First-principles data

BeAs2(001) (P21/c) (11.0 Å slab) was studied in HSE06, where its mean distance to the nearest neighbour equals 2.209 Å, its distance between the film's outermost nuclei equals 10.52 Å and its shortest distance between two atoms equals 2.145 Å.
InB4Sb5(100) (Imm2) (7.5 Å slab) was studied in r²SCAN, where its mean distance to the nearest neighbour equals 2.312 Å, its distance between the film's outermost nuclei equals 6.575 Å and its shortest distance between two atoms equals 2.232 Å.
Within r²SCAN, the (101) surface of CsCuF3 (P4/mbm) (10.0 Å film) is found to have a mean distance to the nearest neighbour of 2.091 Å, a distance between the film's outermost nuclei of 9.700 Å and a shortest distance between two atoms of 1.792 Å.
Within PBEsol, FeCoPdNi(110) (P4mm) (3.6 Å slab) is found to have a mean distance to the nearest neighbour of 2.369 Å, a distance between the film's outermost nuclei of 1.953 Å and a shortest distance between two atoms of 2.289 Å.
Within r2SCAN+D3(BJ), an ultrathin sheet of HfSeTe (C2/m) (2-layer-thick film) is found to have a mean distance to the nearest neighbour of 2.737 Å, a height between the outermost atoms of 10.16 Å and a mean spacing of the layers of 6.578 Å.
strontium iron niobate(010) (P21/c) (11.1 Å slab) was studied in HSE06 (remark: not the ground state), where its mean distance to the nearest neighbour equals 2.016 Å, its distance between the film's outermost nuclei equals 10.42 Å and its shortest distance between two atoms equals 1.779 Å.
Within PBEsol, CeIrGe3(100) (I4mm) (8.7 Å slab) is found to have a mean distance to the nearest neighbour of 2.547 Å, a distance between the film's outermost nuclei of 7.005 Å and a shortest distance between two atoms of 2.365 Å.
MgScRhZn(110) (F-43m) (6.8 Å slab) was studied in r²SCAN, where its mean distance to the nearest neighbour equals 2.690 Å, its distance between the film's outermost nuclei equals 4.687 Å and its shortest distance between two atoms equals 2.549 Å.
The (001) surface of Fe2PdNi6 (C2/m) (7.1 Å film) was studied in PBEsol, where its mean distance to the nearest neighbour equals 2.395 Å, its distance between the film's outermost nuclei equals 6.130 Å and its shortest distance between two atoms equals 2.346 Å.
Within r²SCAN, LaAuAl(100) (Imm2) (4.6 Å slab) is found to have a mean distance to the nearest neighbour of 2.783 Å, a distance between the film's outermost nuclei of 2.632 Å and a shortest distance between two atoms of 2.607 Å.
Within r²SCAN, the (110) surface of Ti8C2N3 (C2/m) (5.1 Å film) is found to have a mean distance to the nearest neighbour of 2.016 Å, a distance between the film's outermost nuclei of 3.464 Å and a shortest distance between two atoms of 1.964 Å.
Fe5Co6Ga(001) (Immm) (17.9 Å slab) was studied in PBEsol, where its mean distance to the nearest neighbour equals 2.397 Å, its distance between the film's outermost nuclei equals 15.98 Å and its shortest distance between two atoms equals 2.325 Å.
Within HSE06, Ca6SeTe5(010) (C2/m) (13.2 Å slab) is found to have a mean distance to the nearest neighbour of 3.053 Å, a distance between the film's outermost nuclei of 11.39 Å and a shortest distance between two atoms of 2.889 Å.
Within HSE06, ordered Cd0.5Zn0.5O(010) (Cmc21) (12.6 Å slab) is found to have a mean distance to the nearest neighbour of 2.006 Å, a distance between the film's outermost nuclei of 11.22 Å and a shortest distance between two atoms of 1.929 Å.
thallium triiodide(010) (Pnma) (15.5 Å slab) was studied in HSE06, where its mean distance to the nearest neighbour equals 3.050 Å, its distance between the film's outermost nuclei equals 13.59 Å and its shortest distance between two atoms equals 2.822 Å.
ScAgSnS3(010) (Cmcm) (20.5 Å slab) was studied in PBEsol, where its mean distance to the nearest neighbour equals 2.483 Å, its distance between the film's outermost nuclei equals 18.36 Å and its shortest distance between two atoms equals 2.358 Å.
Within r²SCAN, MnNi4Ge(100) (C2/m) (15.0 Å slab) is found to have a mean distance to the nearest neighbour of 2.470 Å, a distance between the film's outermost nuclei of 13.85 Å and a shortest distance between two atoms of 2.431 Å.
alpha-lithium oxide(110) (8.1 Å slab) was studied in HSE06, where its mean distance to the nearest neighbour equals 1.930 Å, its distance between the film's outermost nuclei equals 6.380 Å and its shortest distance between two atoms equals 1.903 Å.
Within r²SCAN, CuMnBiSe3(010) (P21/m) (5.9 Å slab) (remark: not the ground state) is found to have a mean distance to the nearest neighbour of 2.469 Å, a distance between the film's outermost nuclei of 4.899 Å and a shortest distance between two atoms of 2.339 Å.
MgMnGe(100) (P4/nmm) (3.8 Å slab) was studied in PBEsol, where its mean distance to the nearest neighbour equals 2.502 Å, its distance between the film's outermost nuclei equals 2.202 Å and its shortest distance between two atoms equals 2.401 Å.
ScTi4Ir5(110) (P4/mmm) (6.2 Å slab) was studied in r²SCAN, where its mean distance to the nearest neighbour equals 2.624 Å, its distance between the film's outermost nuclei equals 4.577 Å and its shortest distance between two atoms equals 2.537 Å.
YRh2Zn2(101) (P4/mbm) (11.2 Å slab) was studied in r²SCAN, where its mean distance to the nearest neighbour equals 2.578 Å, its distance between the film's outermost nuclei equals 10.15 Å and its shortest distance between two atoms equals 2.488 Å.
Within r²SCAN, VNiGa(11-20) (P-6m2) (8.1 Å slab) is found to have a mean distance to the nearest neighbour of 2.426 Å, a distance between the film's outermost nuclei of 6.556 Å and a shortest distance between two atoms of 2.297 Å.
The (11-20) surface of CaAuP (P63/mmc) (4.2 Å film) was studied in r²SCAN, where its mean distance to the nearest neighbour equals 2.567 Å, its distance between the film's outermost nuclei equals 2.153 Å and its shortest distance between two atoms equals 2.409 Å.
Within r²SCAN, the (100) surface of LaAg2Si2 (I4/mmm) (6.4 Å film) is found to have a mean distance to the nearest neighbour of 2.596 Å, a distance between the film's outermost nuclei of 4.496 Å and a shortest distance between two atoms of 2.304 Å.
Within r²SCAN, the (110) surface of BaAu2 (I41/amd) (6.3 Å film) is found to have a mean distance to the nearest neighbour of 2.921 Å, a distance between the film's outermost nuclei of 4.342 Å and a shortest distance between two atoms of 2.734 Å.
Within r2SCAN+D3(BJ), an ultrathin sheet of ordered GaSe0.5S0.5 (R3m) (2-layer-thick film) is found to have a mean distance to the nearest neighbour of 2.393 Å, a height between the outermost atoms of 12.60 Å and a mean spacing of the layers of 7.934 Å.
Within r²SCAN, Hf4CN3(10-10) (P-3m1) (8.2 Å slab) is found to have a mean distance to the nearest neighbour of 2.210 Å, a distance between the film's outermost nuclei of 6.981 Å and a shortest distance between two atoms of 2.163 Å.
Within r²SCAN, the (001) surface of RbCuTe3 (C2/c) (11.5 Å film) is found to have a mean distance to the nearest neighbour of 2.819 Å, a distance between the film's outermost nuclei of 10.65 Å and a shortest distance between two atoms of 2.556 Å.
MgWRh2(110) (P4/mmm) (6.1 Å slab) was studied in r²SCAN, where its mean distance to the nearest neighbour equals 2.637 Å, its distance between the film's outermost nuclei equals 4.635 Å and its shortest distance between two atoms equals 2.572 Å.
A (001) thin film of BaRhIn2 (~8 Å thick, outermost In replaced by Mg) was studied in PBEsol, where its mean distance to the nearest neighbour equals 2.779 Å, its height between the outermost atoms equals 6.876 Å and its distance from a replaced site to the nearest atom of the rest of the film equals 2.702 Å.
InGa4Al(100) (C2/m) (10.2 Å slab) was studied in PBEsol, where its mean distance to the nearest neighbour equals 2.723 Å, its distance between the film's outermost nuclei equals 8.828 Å and its shortest distance between two atoms equals 2.562 Å.